Calculated properties

MACE-MPA-0 (machine-learned potential) gives WMo2 (space group Fmmm) an energy of formation of 0.0 eV per atom.
PBE gives Sc3Co2Ge3 (space group Cmcm) an energy of formation of -0.7 eV per atom.
PBEsol gives Zr3CN2 (space group P-3m1) an energy of formation of -1.7 eV per atom.
LDA gives nickel dibromide (space group P-3m1) (C2/m symmetry prior to optimization) (remark: doubtful: it includes the strain energy of another functional's geometry) an energy of formation of -0.6 eV per atom. In experiments on it, the formation enthalpy is -0.732 eV/atom (CdI2 type).
PBE predicts that Li2Pt7Pd7 (space group Cm) has an energy of formation of -0.2 eV per atom.
SCAN predicts that Sr2TiSnO6 (space group P4/mmm) (remark: doubtful: it includes the strain energy of another functional's geometry) has an energy of formation of -3.0 eV per atom.
PET-OMAD-S (machine-learned potential) gives ScTaSnAs (space group Pmmn) (remark: doubtful: it relaxed to a cell whose proportions differ from the given one's by over 8%) an energy of formation of -0.5 eV per atom.
SevenNet-l3i5 (machine-learned potential) gives Na2ZnS2 (space group P2_1/c) an energy of formation of -1.0 eV per atom.
PBE predicts that HoFe4P2 (space group P42/mnm) has an energy of formation of -0.7 eV per atom.
LDA gives HfTaC2 (space group C2/m) (C2/m order) (remark: doubtful: it includes the strain energy of another functional's geometry) an energy of formation of -0.9 eV per atom.
LAK predicts that Pb3HfZr2O9 (space group Cmmm) (remark: doubtful: it includes the strain energy of another functional's geometry) has an energy of formation of -2.8 eV per atom.
PBE predicts that In3Al2As3P2 (space group R3m) has an energy of formation of -0.3 eV per atom.
RPBE predicts that SnGeSi2O8 (space group Cmm2) has an energy of formation of -1.8 eV per atom.
PBE gives Tb3Fe7C2 (space group P6_3/mmc) an energy of formation of -0.1 eV per atom.
PBE predicts that copper scandium oxide (space group P-6m2) has an energy of formation of -2.0 eV per atom.
PBE gives GaIn5N6 (space group P3m1) (remark: doubtful: it includes the strain energy of another functional's geometry) an energy of formation of -0.1 eV per atom.